CaAgSeCl (R-3m, #166) by r²SCAN+rVV10 -> m_e* 0.37 m₀
Mg2SnHg3Se3Te3 (Cm, #8) by TASK -> m_e* 0.13 m₀
BaZnOSe (P6_3mc, #186) by r²SCAN+D3(BJ) -> m_e* 0.22 m₀
PbB2SeS3 (C2, #5) by r2SCAN -> m_e* 0.84 m₀